[DFT-PBEsol] rhombohedral Hg1 S2 Sn1 in R-3m: atomic volume = 21.8 Å^3/atom
[DFT-r2SCAN] tetragonal Rh1 Sn2 in I4/mcm, (110) plane strained biaxially by +1%: lowest zone-centre optic mode frequency (negative when imaginary) = 89.17 cm-1
[HSE12s] CaMg2Al2 in I4/mmm: lowest zone-centre optic mode frequency (negative when imaginary) = 132.8 cm-1
[DFT-HSE06] tetragonal Ag2 Ru1 W1 in I-4m2: atomic volume = 15.4 Å^3/atom
[DFT-r2SCAN] rhombohedral Ba1 F6 Hf1 in R-3m: average ε∞ = 2.328, directionally averaged long-wavelength refractive index = 1.526, signed birefringence (nε − nω) = 0.030
[SevenNet-l3i5 (machine-learned potential)] triclinic Fe1 N4 in P-1 (remark: doubtful: it relaxed to a cell whose proportions differ from the given one's by over 8%): atomic volume = 7.3 Å^3/atom
[DFT-HSE06] tetragonal Co2 Pb2 Sr1 in I4/mmm (remark: without LO-TO splitting): highest-frequency Γ mode without LO–TO splitting = 224 cm-1
[MACE-MPA-0 (machine-learned potential)] Cs2Ag2SeTe in P-6m2 (remark: without LO-TO splitting): highest-frequency Γ mode without LO–TO splitting = 149 cm-1
[B3LYP] monoclinic In4 O8 Sn1 in C2/m: theoretical direct gap Eg,dir = 3.049 eV
[DFT-HSE06] orthorhombic Mg1 Rh2 Zn1 Zr2 in Imma: ΔHf = -0.64 eV per atom
[DFT-PBEsol] β-Mg2Si, ε_[001] = -2.4%, uniaxial: lowest zone-centre optic mode frequency (negative when imaginary) = 254.9 cm-1
[DFT-PBEsol] trigonal ordered Sc0.5In0.5N in P3m1 (remark: without LO-TO splitting): highest-frequency Γ mode without LO–TO splitting = 560 cm-1
[PBE0-1/3] monoclinic Cs1 K2 Rb3 Te4 Tl2 in Pm: atomic volume = 47.7 Å^3/atom
[HISS] rhombohedral F6 Fe1 Fr1 in R-3: conduction-band effective mass = 2.79 m_0
[DFT-PBEsol] Ru2CuAl in P4mm: (ρλ)_avg over directions = 20.01 10⁻¹⁶ Ω m², ρλ perpendicular to the c-axis = 17.64 10⁻¹⁶ Ω m², (ρλ)_c = 27.41 10⁻¹⁶ Ω m², Poisson's ratio (Hill) = 0.292, aggregate compressional wave velocity VP = 6.222 km/s, isotropic aggregate VS = 3.371 km/s
[DFT-PBEsol] tetragonal As1 Bi2 In4 P1 in I-4, (001) plane strained biaxially by +0.75% (remark: without LO-TO splitting): highest-frequency Γ mode without LO–TO splitting = 289 cm-1